Simulation summary

formula & symmetry & theory & result \\
\hline
orthorhombic LiInZrS4 & Imma, #74 & r²SCAN & V_zz at the Li nucleus 0.015 ×10²¹ V/m²; EFG asymmetry parameter η at the Li site 0.61; magnitude of e²qQ/h at the Li site 0.015 MHz; position of the highest-frequency peak in the lithium NQR spectrum 0.008 MHz; V_zz at the In nucleus 8.73 ×10²¹ V/m²; EFG asymmetry parameter η at the In site 0.26 \\
KMnInF6 & P-31c & r2SCAN+U & m_e* (∥ ab) 0.60 m₀; m_e* along c 0.75 m₀ \\
tetragonal CaMg2Cu4 & I4/mmm, #139 & r²SCAN & average QTAIM atomic volume of Ca 13.7 Å3; average QTAIM atomic volume of Mg 6.5 Å3; average QTAIM atomic volume of Cu 22.8 Å3 \\
tetragonal SrCaSi2P4 & I-4, #82 & HSE06 & calculated VBM–CBM gap 2.03 eV \\
monoclinic WP5O15 & P21/m, #11 & r2SCAN+U+rVV10 & tungsten 5d occupation number per atom 3.2; W 5d-band center vs. VBM (occupied states) -6.03 eV; phosphorus 3p occupation number per atom 1.1; P 3p-band center vs. VBM (occupied states) -6.84 eV; oxygen 2p occupation number per atom 4.8; O 2p-band center vs. VBM (occupied states) -4.60 eV \\
trigonal MnCm6Si2S14 & P3, #143 & r²SCAN & max. atomic-sphere spin moment m_s 6.71 μ_B \\
monoclinic Y2ZnInAl & P21/m, #11 & r²SCAN & J_s 0.058 T; spin polarisation at the Fermi level 11 % \\
monoclinic Ba2Sn2Bi2As & C2/m, #12 & r2SCAN+rVV10 & V/N 34.4 A^3/atom \\
Cs2MnSe3 & Cmcm & r2SCAN+rVV10 & V/N 33.1 A^3/atom \\
rhombohedral PbHgI2 & R3m, #160 & r2SCAN shifted to the HSE06 gap with spin–orbit coupling & refractive index for 589 nm light polarised normal to the c axis 3.05; refractive index at 589 nm for light polarized along c 3.20 \\
tetragonal CaGaN & P4/nmm, #129 & HSE06 & calculated VBM–CBM gap 0.00 eV \\
cubic Yb2ZnSe4 & Fd-3m, #227 & r2SCAN+rVV10 & V_zz at the Zn nucleus -0.02 ×10²¹ V/m²; V_zz at the Se nucleus 10.3 ×10²¹ V/m²; EFG asymmetry parameter η at the Se site 0.05 \\
tetragonal CoGeON & P4/mmm, #123 & r²SCAN & cobalt 3d occupation number per atom 7.5; centroid of the occupied Co 3d PDOS (E_F = 0) -2.23 eV; germanium 4s occupation number per atom 1.2; centroid of the occupied Ge 4s PDOS (E_F = 0) -7.36 eV; germanium 4p occupation number per atom 1.2; centroid of the occupied Ge 4p PDOS (E_F = 0) -6.66 eV \\
cubic K2B12H12 & Fm-3, #202 & r²SCAN & EFG asymmetry parameter η at the H site 0.06; magnitude of e²qQ/h at the H site 0.136 MHz; position of the highest-frequency peak in the hydrogen NQR spectrum 0.104 MHz \\
RbRhIO6 & P312 & HSE06 & calculated smallest direct band-gap energy E_g,dir 1.89 eV \\
orthorhombic AgTaS3 & Pnma, #62 & r²SCAN & m_h* (∥ b) 0.76 m₀; hole effective mass along the a axis 1.5 m₀; m*_h,∥c 3.6 m₀ \\
LaY2Pt4 & Immm & r²SCAN & platinum 5d occupation number per atom 9.0; centroid of the occupied Pt 5d PDOS (E_F = 0) -3.35 eV \\
monoclinic SrAu2Sn2 & P21/m, #11 & r²SCAN & g(E_F) 0.39 per eV per atom \\
tetragonal CaRhIrGe2 & I-4m2, #119 & HSE06 & calculated VBM–CBM gap 0.00 eV \\
rhombohedral Na4Mn3TiSe8 & R-3m, #166 & r²SCAN & V/N 21.6 A^3/atom \\
tetragonal Sr6Bi3O2 & I4/mmm, #139 & r2SCAN+rVV10 & V/N 30.7 A^3/atom \\
rhombohedral Y8BTe4Se3 & R-3m, #166 & r2SCAN+rVV10 & density of states at the Fermi energy including spin-orbit interaction 0.34 per eV per atom \\
trigonal CsNaNpF6 & P-31c, #163 & r2SCAN+U & V/N 22.4 A^3/atom \\
orthorhombic Sc3Pt2Zn9 & Immm, #71 & r²SCAN & formation energy per atom -0.51 eV per atom \\